DFT results

Compound & Case & Functional & Remark & Result \\
\hline
layered hexagonal (held flat) Al0.75Sc0.25N with C on 2.08% of the anion sites and O on 2.08% of the anion sites & stress-free, one quasi-random Al36Sc12CN46O cell & HSE06 on r2SCAN+rVV10 geometries & this method missed its lab check & calculated VBM–CBM gap (counting any defect levels) 2.74 eV \\
antipolar orthorhombic (Pbca) Hf$_{0.5}$Zr$_{0.5}$O$_{2}$ doped with 3.12 cat.% Ba, charge-compensated by oxygen vacancies on 1.56% of the O sites & coherent with the (111) plane of the polar phase at -1% biaxial strain, in its own most stable orientation, one SQS supercell (Zr$_{16}$Hf$_{15}$BaO$_{63}$) & r²SCAN & not checked against measurements & calculated VBM–CBM gap (counting any defect levels) 4.44 eV \\
monolayer ZrSSe on monolayer ZrSe$_{2}$, Se-Zr-S from the bottom, in AbC BcA stacking & bottom-up stacking notation, uppercase anions, strained into a commensurate 1×1 cell & DFT-LDA & not checked against measurements; rough, as the gap is nearly or fully closed & calculated VBM–CBM gap 0.05 eV \\
polar orthorhombic (Pca21) ZrO2 with La on 6.25% of the cation sites and Nb on 6.25% of the cation sites & (001) film at -2% biaxial strain, one quasi-random Zr28La2Nb2O64 cell, uniform polarization reversal with the polar and spacer layers swapping roles & HSE06 on r2SCAN+rVV10 geometries & - & calculated VBM–CBM gap (at the transition state) 4.65 eV \\
SrTiO$_{3}$ in the perovskite structure with 1 Ca and 1 Zr substituting for Sr and Ti, respectively, per 8 f.u. & P1, one SQS, σ$_{ij}$ = 0 & GGA-PBEsol & not checked against measurements & calculated VBM–CBM gap 2.27 eV \\
layered hexagonal (held flat) AlN with Zn on 8.33% of the cation sites and Zr on 8.33% of the cation sites & clamped to the wurtzite phase's (0001) plane at -1% biaxial strain, one quasi-random Al40Zn4Zr4N48 cell & r2SCAN+rVV10 & the same calculation in HSE06 missed its lab check & calculated VBM–CBM gap (counting any defect levels) 2.20 eV \\
Li/P co-doped zinc-blende GaN (12.5% Li and 12.5% P, as fractions of cation sites) & zero stress, one Ga$_{36}$Li$_{6}$P$_{6}$N$_{48}$ special quasirandom structure (SQS) & r2SCAN+rVV10 & the same calculation in HSE06 missed its lab check & calculated VBM–CBM gap (counting any defect levels) 1.31 eV \\
bilayer of α-In2Se3-type In2Te3 (fourfold side down) in AbBcA BcCaB stacking & bottom-up stacking notation, uppercase anions & HSE06 on r2SCAN+rVV10 geometries & not checked against measurements; a layer's own planes slip at some shifts, so it may keep its form only by symmetry & calculated VBM–CBM gap 0.36 eV \\